First-principles data

optB88-vdW on rev-vdW-DF2 geometries predicts that an ordered monolayer of the phosphonic acid C10H6F17O3P (R-PO(OH)2 → RPO3H* + ½ H2, R = 1H,1H,2H,2H-perfluorodecyl) on (111) face of bare aluminum (areal density 2.42 nm⁻², 1-molecule supercell) (remark: not checked against measurements; noisy by about 0.05 eV) has a work function of the uncoated surface of 4.23 eV. r2SCAN+rVV10 on rev-vdW-DF2 geometries predicts that an ordered monolayer of the carboxylic acid C8H8O2 (R-COOH → RCOO* + ½ H2, R = benzyl) on (110) face of bare tungsten (areal density 4.72 nm⁻², 2-molecule supercell) (remark: not checked against measurements) has a work function of the uncoated surface of 5.01 eV.